## additional titanium atom in the amorphous W64B20N16 matrix, initial guess: largest voids, structure relaxed, mean across sites
RPBE on r2SCAN geometries results
remark: not checked against measurements; a learned potential made the glass; the glass settled further at some sites
solution energy with respect to elemental bulk Ti: -0.79 eV

## beta-gallium sesquioxide, B on the Ga site (B_Ga), boron relaxed away from the tetrahedral gallium site, charge-neutral
HSE06 (partly with r2SCAN force constants) + T-matrix results
remark: not checked against measurements
lowest phonon resonance frequency (sharp or broad resonance) in the scattering phase shifts: 5.8 THz

## vacant O site near the junction of GeO2 with the (001) surface of Ge, 5.1 Å into the amorphous GeO2 from interface 2, total charge +1, reaction: among the atoms of Ge-H-Ge, a step that breaks Ge-H and forms O-H
r2SCAN meta-GGA results
remark: one path at one site in one model; not checked against measurements
energy difference between final and initial states, E_f − Ei: 0.22 eV

## am-InGaZnO4 with a surface OH concentration of 6.9 per nm², F atom (in C5HF6O2; bonded to C; one of 6 alike) of reacted hexafluoroacetylacetone (enol) (split into C5HF6O2 (on Ga) and H (on O)), surface coverage 0.86 nm⁻²
r2SCAN ΔSCF on r2SCAN+rVV10 geometries results
remark: not checked against measurements; one small patch, and a learned potential made the glass; the surface is metastable, as it has a lower form; other products may be lower
ΔEB(F 1s) vs. F bonded to C in gas-phase Hhfac, mean of 6 alike atoms: -1.01 eV
initial-state part of the F 1s shift (relative to F bonded to C in gaseous Hhfac, a mean over 6 such atoms): -0.28 eV
final-state (screening) part of the F 1s shift (relative to F bonded to C in gaseous Hhfac, a mean over 6 such atoms): -0.73 eV